Computed values

Compound  System  Functional  Shortest N-Pt bond length between adsorbate and surface [angstrom]  Largest change in Si-N bond length on adsorption [angstrom]  Largest change in C-N bond length on adsorption [angstrom]  Largest change in Si-C bond length on adsorption [angstrom]
(dimethylamino)trimethylsilane adsorbed on clean Pt(111)  coverage 0.94 per nm², intact  r2SCAN+rVV10  2.24  0.113  0.037  -0.015